Simulation summary

Nb3Mn3C (space group Fd-3m), non-spin-polarized by r²SCAN → average volume per atom 13.1 Å^3/atom
IrSbTe (space group Pmn21), non-spin-polarized by r2SCAN+rVV10 → average volume per atom 23.0 Å^3/atom
YPdRuO5 (space group Pnnm) by r²SCAN → average volume per atom 12.0 Å^3/atom
SrSc3As3 (space group R-3c) by r²SCAN → average volume per atom 22.8 Å^3/atom